Simulation summary

aqueous cleavage of the Ge-O bond of GeH(GeH3)2-OH (a cluster model of germanium) by HF2⁻, 3 additional explicit H₂O, etchant at 1 mol L⁻¹, associative reaction path
functional: ωB97M-V/C-PCM//B3LYP-D4
remark: this method missed its lab check
Gibbs energy barrier at 25 °C (largest rise from the reactants or any minimum reached first): 54.8 kJ/mol
log10 of the Eyring rate per bond in s⁻¹ (25 °C, 1 mol/L of etchant): 3.2

Al,Ce-codoped t-ZrO₂ (P42/nmc) with 6.25% Al and 3.12% Ce on the cation sublattice and 1.56% of O sites vacant for charge compensation, cell and ions relaxed to zero stress, single Zr₂₉Al₂CeO₆₃ SQS cell
functional: PBEsol
remark: not checked against measurements
shortest edge of the pseudocubic cell: 5.070 Å
middle edge of the pseudocubic cell: 5.089 Å
longest edge of the pseudocubic cell: 5.195 Å

gas-phase fragmentation of the CFI₂⁻ anion to CFI⁻ and atomic iodine
functional: ωB97M-V//ωB97X-D3(BJ)
remark: not checked against measurements
dissociation energy at 0 K: 2.22 eV

a-InGaZnO₄ with OH coverage of 6.9 nm⁻², In atom (bonded to 3 C, and to O of the surface) of intact adsorbed InEt3, adsorbate coverage of 0.86 per nm²
functional: r²SCAN ΔSCF on r²SCAN+rVV10 geometries
remark: not checked against measurements; one small patch, and a learned potential made the glass; the surface is metastable, as it has a lower form
core-level In 3d5/2 binding-energy shift (relative to In bonded to 3 C in gaseous InEt3): -1.77 eV
initial-state part of the In 3d5/2 shift (relative to In bonded to 3 C in gaseous InEt3): -0.85 eV
final-state (screening) part of the In 3d5/2 shift (relative to In bonded to 3 C in gaseous InEt3): -0.92 eV

3C-SiC (F-43m) with In on 3.7% of the Si sites (1.8×10²¹ cm⁻³), periodic array of neutral dopants, at the undoped r2SCAN lattice, site symmetry -43m
functional: r2SCAN
remark: not checked against measurements
mean nearest-neighbor distance of In: 2.110 Å
displacement of In from the lattice site: 0.00 Å
magnetic moment per dopant: 0.94 μB
mean nearest-neighbor distance of the replaced atom in the undoped host: 1.887 Å

the reaction MoO2Cl2(g) + 3 CH3CH2OH(g) → Mo(s) + 3 CH3CHO(g) + 2 HCl(g) + 2 H2O(g)
functional: ωB97M(2) with measured sublimation enthalpies
remark: the same calculation in ωB97M-V missed its lab check
reaction enthalpy at 298 K: 2.02 eV

amorphous 5:1:6 indium-gallium-zinc oxide, Zn atom (bonded to 4 O; 3.50 Å from the defect) at an O vacancy (charge 0; the missing O was bonded to 1 In, 1 Ga and 2 Zn; nearest metals Ga at 1.7 Å, In at 1.8 Å, Zn at 1.9 Å, Zn at 2.8 Å and Zn at 2.9 Å)
functional: HSE06 on r²SCAN geometries
remark: such values missed their lab check; a learned potential made the glass
quadrupole coupling C_Q of ⁶⁷Zn: 9.4 MHz

bare W(110), reaction Mo(CO)6 → Mo(CO)5* + CO* at a full inhibitor layer of trichloro(propyl)silane (bound by Si(nPr)Cl3 → SiC3H7* + 3 Cl*; 1.3 per nm²), less one molecule per cell,, 1.48 nm² cell, gas at 10 Pa
functional: transition-state theory on rev-vdW-DF2//r²SCAN+rVV10
remark: not checked against measurements; from a constrained structure, not a true saddle; with estimated vibrations
log10 of the net rate per site in s⁻¹, ignoring competing reactions (150 °C): 4.1
log10 of the net rate per site in s⁻¹, ignoring competing reactions (250 °C): 3.7
log10 of the net rate per site in s⁻¹, ignoring competing reactions (350 °C): 3.2

gaseous ZrCl2(NH2)2, name: diamidodichlorozirconium
functional: PBE0-D3(BJ)//ωB97X-D3(BJ)
remark: not checked against measurements
vertical ionization energy: 9.68 eV
adiabatic ionization energy: 8.91 eV
adiabatic electron affinity: 0.46 eV
anion vertical detachment energy: 1.08 eV

amorphous In-Ga-O with In:Ga = 3:1, O atom (of a hydroxyl; neighbours In at 2.13 Å (which has 6 O), In at 2.27 Å (6 O), In at 2.30 Å (6 O); H at 1.003 Å; 1.0 Å from the defect) at interstitial H (charge +1; as a hydroxyl; nearest metals In at 2.5 Å, In at 2.7 Å, In at 2.7 Å, In at 2.9 Å and In at 3.0 Å)
functional: r2SCAN
remark: such values missed their lab check; a learned potential made the glass; includes a lasting rearrangement of the glass
quadrupole coupling C_Q of ¹⁷O: -3.79 MHz
field-gradient asymmetry η: 0.61

Si₀.₅Ge₀.₅(100)-(2×1):H (1 H per dimer atom), reaction Si2H6 → SiH2(SiH3)* + H* (opening one of the surface's Si-Ge bonds), surface cell area 1.22 nm², p = 10 Pa
functional: transition-state theory on optB88-vdW//r²SCAN+rVV10
remark: r2SCAN+rVV10 missed its lab check on sticking probabilities; one random arrangement of the alloy; with estimated vibrations
log10 of the net rate per site in s⁻¹, ignoring competing reactions (150 °C): -16.2
log10 of the net rate per site in s⁻¹, ignoring competing reactions (250 °C): -12.8
log10 of the net rate per site in s⁻¹, ignoring competing reactions (350 °C): -10.5
log10 of the net rate per site in s⁻¹, ignoring competing reactions (450 °C): -9.0

cubic yttrium oxide, interstitial Ta atom (Taᵢ)
functional: HSE06
distance from the Ta atom to its nearest neighbour, O (charge -1): 2.32 Å

gas-phase reaction Lu(OiPr)3 → Lu(OiPr)2 + OiPr
functional: a collision-limit estimate on CCSD(T)//PBE0-D3(BJ)
remark: not checked against measurements
log10 of an upper bound on the high-pressure rate constant in s⁻¹ (200 °C): -31.9
log10 of an upper bound on the high-pressure rate constant in s⁻¹ (300 °C): -23.1
log10 of an upper bound on the high-pressure rate constant in s⁻¹ (400 °C): -16.9

bare copper(111), reaction Ru(dmbd)(CO)3 → Ru(dmbd)(CO)2* + CO* (Ru(dmbd)(CO)3 = tricarbonyl(2,3-dimethylbutadiene)ruthenium) at a full inhibitor layer of acetylacetone (enol) (bound by Hacac → C5H7O2* + ½ H2; 2.7 per nm²), less one molecule per cell,, surface cell area 1.48 nm², p = 10 Pa
functional: transition-state theory on rev-vdW-DF2//r²SCAN+rVV10
remark: not checked against measurements; from a constrained structure, not a true saddle; the inhibitors move aside, over an unknown barrier; the product can fall back, so it assumes a further step that takes 1 s; with estimated vibrations
log10 of the net rate per site in s⁻¹, ignoring competing reactions (150 °C): -7.3
log10 of the net rate per site in s⁻¹, ignoring competing reactions (250 °C): -9.1
log10 of the net rate per site in s⁻¹, ignoring competing reactions (350 °C): -10.3

amorphous 1:3:6 indium-gallium-zinc oxide, random O atom, undefected
functional: r²SCAN with half a core hole
remark: such values missed their lab check; a learned potential made the glass
scatter (1σ) of the centroid of the O K-edge absorption (over 32 sites): 0.20 eV
centroid of the O K-edge absorption (over 528 to 548 eV, with 1 eV broadening, calibrated to ZnO's measured peak, mean over the 4 sites where it's bonded to 2 Ga and 1 Zn): 539.06 eV
centroid of the O K-edge absorption (over 528 to 548 eV, with 1 eV broadening, calibrated to ZnO's measured peak, mean over the 3 sites where it's bonded to 1 Ga and 2 Zn): 539.08 eV
centroid of the O K-edge absorption (over 528 to 548 eV, with 1 eV broadening, calibrated to ZnO's measured peak, mean over the 5 sites where it's bonded to 1 Ga and 3 Zn): 539.02 eV
centroid of the O K-edge absorption (over 528 to 548 eV, with 1 eV broadening, calibrated to ZnO's measured peak, mean over the 6 sites where it's bonded to 1 In, 1 Ga and 2 Zn): 538.85 eV
centroid of the O K-edge absorption (over 528 to 548 eV, with 1 eV broadening, calibrated to ZnO's measured peak, mean over the 3 sites where it's bonded to 1 In and 3 Zn): 539.03 eV

process H₂O₂ + SiH₂(OH)(GeH₃) → H₂O + SiH₂(OH)(OGeH₃) in the aqueous phase, 1 M undissociated species in pure water, implicit solvent only
functional: ωB97M-V/C-PCM//B3LYP-D4
remark: checked against only a few measurements
Gibbs energy of reaction at 25 °C: -458.6 kJ/mol